Calculated properties

## AgGe$_{13}$Si$_{17}$P (space group Pm)
r2SCAN meta-GGA results
3p orbital population per Si atom (occupied states): 2.7
centroid of the occupied Si 3p PDOS (E$_{F}$ = 0): -4.11 eV
3p orbital population per P atom (occupied states): 3.8
centroid of the occupied P 3p PDOS (E$_{F}$ = 0): -3.56 eV

## NaGeTaO$_{5}$ (space group C2/c)
r2SCAN meta-GGA results
4s orbital population per Ge atom (occupied states): 0.5
occupied Ge 4s band center relative to the valence band maximum: -6.96 eV
4p orbital population per Ge atom (occupied states): 0.9
occupied Ge 4p band center relative to the valence band maximum: -3.89 eV
5d orbital population per Ta atom (occupied states): 2.3
occupied Ta 5d band center relative to the valence band maximum: -3.43 eV

## ZnPt$_{2}$Pd (space group Cmmm)
r2SCAN meta-GGA results
4d orbital population per Pd atom (occupied states): 9.2
centroid of the occupied Pd 4d PDOS (E$_{F}$ = 0): -3.06 eV
5d orbital population per Pt atom (occupied states): 9.1
centroid of the occupied Pt 5d PDOS (E$_{F}$ = 0): -3.17 eV
3d orbital population per Zn atom (occupied states): 10
centroid of the occupied Zn 3d PDOS (E$_{F}$ = 0): -7.22 eV

## Ga$_{2}$Sc$_{2}$La$_{2}$O (space group I4/mmm)
r2SCAN meta-GGA results
5d orbital population per La atom (occupied states): 2.0
centroid of the occupied La 5d PDOS (E$_{F}$ = 0): -1.83 eV
4f orbital population per La atom (occupied states): 0.1
centroid of the occupied La 4f PDOS (E$_{F}$ = 0): -1.37 eV
3d orbital population per Sc atom (occupied states): 1.6
centroid of the occupied Sc 3d PDOS (E$_{F}$ = 0): -2.35 eV